{"compound": "In₂GaB₂N₅", "space_group": "No. 8", "method": "PET-MAD-S 1.6 (machine-learned potential)", "remark": "without LO-TO splitting", "ω_max(Γ) [cm^-1]": 1042}
{"compound": "C₂N₂S₃", "space_group": "No. 62", "method": "evGW@r2SCAN", "computed minimum direct energy gap [eV]": 5.633}
{"compound": "Ta4Sb2AsP", "space_group": "P-3m1", "system": "on the lattice of Hf4Sb2AsP", "method": "DFT-r2SCAN", "computed electronic band gap [eV]": 0.00}
{"compound": "TcPdO₄", "space_group": "No. 14", "system": "in the MnPdO₄ lattice", "method": "DFT-r2SCAN", "remark": "doubtful: a missing or small moment may come from starting with too little spin, or none", "N(E) within ~0.4 eV of EF [states/eV per atom]": 0.410}
{"compound": "LuFe₂CoC", "space_group": "No. 123", "system": "in the ScFe₂CoC lattice", "method": "DFT-PBEsol", "N(E) within ~0.2 eV of EF [states/eV per atom]": 0.885, "spin polarization P close to the Fermi level [%]": 1.90, "arithmetic mean of the Voigt and Reuss shear moduli [GPa]": 142.1, "VRH Young's modulus [GPa]": 360.3, "elastic constant C11 [GPa]": 528.2, "elastic constant C12 [GPa]": 151.7}
{"compound": "In₄Te₂SeS", "space_group": "No. 160", "method": "HSE06+D3(BJ)", "computed minimum direct energy gap [eV]": 0.854, "arithmetic mean of the Voigt and Reuss shear moduli [GPa]": 18.08, "VRH Young's modulus [GPa]": 45.73, "elastic constant C11 [GPa]": 69.44, "elastic constant C12 [GPa]": 23.01, "elastic constant C13 [GPa]": 18.39}
{"compound": "RhMn₃Ag₂", "space_group": "No. 6", "method": "PET-OMat-S (machine-learned potential)", "remark": "doubtful", "arithmetic mean of the Voigt and Reuss shear moduli [GPa]": 31.01, "VRH Young's modulus [GPa]": 83.76, "Poisson's ratio (Voigt–Reuss–Hill average)": 0.351, "aggregate compressional wave velocity VP [km/s]": 3.987, "S-wave velocity of the polycrystalline material [km/s]": 1.912, "Debye temperature from elastic constants [K]": 255.2}
{"compound": "MgLa₂VO₆", "space_group": "No. 148", "method": "DFT-r2SCAN", "lattice constant a [angstrom]": 5.570, "c [angstrom]": 13.26, "mass density [g/cm3]": 6.280, "mean distance to the closest neighbouring atom [angstrom]": 2.039}
{"compound": "H₃S₂", "space_group": "No. 1", "method": "HSE06+D3(BJ)", "volume per atom [Å3/atom]": 15.0}
{"compound": "La₂Ir₃GaSi₄", "space_group": "No. 115", "method": "DFT-HSE06", "N(E) within ~0.2 eV of EF [states/eV per atom]": 0.401}
{"compound": "GdInCl₆", "space_group": "No. 15", "method": "MACE-MPA-0+D3(BJ) (machine-learned potential)", "volume per atom [Å3/atom]": 29.0}
{"compound": "Zr₄MnPd₃", "space_group": "No. 123", "method": "DFT-PBEsol", "bulk modulus B [GPa]": 154}
{"compound": "ZrTiCu", "space_group": "No. 65", "method": "DFT-r2SCAN", "frequency of the lowest Γ-point optical mode (negative values denote imaginary frequencies) [cm^-1]": 69.19}
{"compound": "WAlSe4", "space_group": "C2/m", "method": "DFT-PBEsol", "computed electronic band gap [eV]": 0.00}
{"compound": "Y4Co3Pt", "space_group": "P4/mmm", "method": "DFT-PBEsol", "magnetic moment [μB per atom]": 0.15}
{"compound": "Ti3Ru2Cu", "space_group": "P-3m1", "method": "SCAN+rVV10", "N(E) within ~0.2 eV of EF [states/eV per atom]": 0.530}